Calculations on Ca2Rh5B4 (Fmmm) with r2SCAN yield a bulk modulus of 171 GPa.
Calculations on AlAgLu (P-62m, No. 189) with r2SCAN yield a theoretical density of 8.50 g cm⁻³, an energy of cohesion of 3.96 eV per atom and a DOS at E_F of 0.47 per eV per atom.
With r2SCAN+U, we obtain for MnSr2PoO6 (P21/c, No. 14) a max. atomic moment of 2.79 μB, a saturation magnetisation μ_0M_s of 0.00 T and an energy gain of the FM state over the most stable alternative spin configuration of -20 meV per magnetic atom.
Calculations on Rb3ErP2O8 (P-3m1, No. 164) with HSE06 (remark: 4f levels left out) yield a calculated minimum direct band gap of 6.86 eV.
Calculations on Sn2CuY2Li (P3m1, No. 156) with r2SCAN yield a net magnetization of 0.0 μ_B/atom.
When YTaO4 (phase not stated) is measured, the density is 7.5 g/cm³ (Nb-activated phosphor). Calculations on M-yttrium orthotantalate with r2SCAN yield a theoretical density of 7.53 g cm⁻³, a formation energy with respect to competing phases of -62 meV/atom and an energy of cohesion of 7.47 eV per atom.
With r2SCAN, we obtain for CuCs2O2 (P42/mbc, No. 135) a calculated minimum direct band gap of 0.60 eV.
With r2SCAN+U, we obtain for Fe2RbOCl5 (P-1, No. 2) a V/N of 27 Å³ per atom.